Calculated properties

crystal; space group; case; functional; remark; result
Bi2 Ga1 In6; C2/m, No. 12; (110) face, 9.3 Å thin film; HSE; -; work function 3.9 eV
AcTlI; -; neutral I vacancy in a sheet, 24-atom cell; r²SCAN; doubtful; E_vac − E_VBM 3.7 eV
As2 O1 S1; P-1, No. 2; -; HSE06+D3(BJ); -; ΔE_f -0.3 eV/atom
Mg1 S2 Te1 Zn2; P3m1, No. 156; neutral V_{Mg} defect, 54 atoms per supercell; HSE; doubtful: the k-mesh, or the interpolation on it, may be too coarse; "theoretical maximum gap around the Fermi energy 1.457 eV; net spin magnetisation per cell 2 μB; maximum atom-resolved spin moment 0.156 μB"
Pd1 Rb2 Se2; Immm, No. 71; (100) face, 3.8 Å thin film; r²SCAN; -; "average nearest-neighbor distance 2.763 angstrom; film thickness t from the outermost nuclear positions 2.741 angstrom; shortest interatomic distance d_min 2.334 angstrom"
MgLaGa2Al; I-4m2; (100) surface, 4.3 Å film; r²SCAN; -; surface energy γ 1.1 J m⁻²
Ge1 Pd5; C2/m, No. 12; (110) face, 8.9 Å thin film; r²SCAN; -; surface energy γ 1.4 J m⁻²
Hf1 O8 Si1 Sn2; Immm, No. 71; -; r²SCAN; -; mean atomic volume 11 Å³/atom
As2 Ga1 In2 Sb1; P-3m1, No. 164; (10-10) face, 6.8 Å thin film; GGA-PBEsol; -; "average nearest-neighbor distance 2.666 angstrom; film thickness t from the outermost nuclear positions 7.379 angstrom; shortest interatomic distance d_min 2.515 angstrom"
C1 N2 Si3 W6; P2, No. 3; -; PET-MAD-S 1.6 (machine-learned potential); -; bulk modulus 270 GPa
Co2 Fe1 S4; I4_1/amd, No. 141; neutral Fe_{Co} defect, 28-atom host supercell, chemical potentials taken from the elemental phases; GGA-PBEsol; -; defect formation energy 0.2 eV
ordered Cd0.25Hg0.75S0.5Te0.5; Amm2, No. 38; neutral V_{Te} defect (next to 4 Hg), 32-atom host supercell, chemical potentials taken from the elemental phases; r2SCAN+SOC; doubtful: it includes the strain energy of another functional's geometry; defect formation energy 1.5 eV
Ag1 Al2 Cu1 Se4; I-42m, No. 121; -; LDA; doubtful: it includes the strain energy of another functional's geometry; ΔE_f -0.6 eV/atom
SrCaSb; I4/mmm; (100) surface, 12.1 Å film; TASK; -; work function 2.4 eV
Ba1 Rh2 Zn1; R3m, No. 160; (11-20) face, 6.6 Å thin film; GGA-PBEsol; -; theoretical E_gap 0.0 eV
Cu2 Si1; P-62m, No. 189; (10-10) face, 15.9 Å thin film; HSE; doubtful: it includes the strain energy of another functional's geometry; surface energy γ 1.1 J m⁻²